Simulation summary

| formula | case | method | remark | anisotropic component (A∥ − A_iso)/2 of the ⁹¹Zr hyperfine tensor [MHz] |
|---|---|---|---|---|
| monoclinic ZrO2 | Au substituting for Zr (Au_Zr), charge 0, spin 1/2, about C1 symmetry, nucleus: Zr with 7 O at 2.05 to 2.29 Å, 2.12 Å from the atom with the most spin | r²SCAN on HSE06 geometries | this charge is never the stable one; the isotropic part lacks core polarization; in a test radical the isotropic part was over 25% off the all-electron value | 0.62 |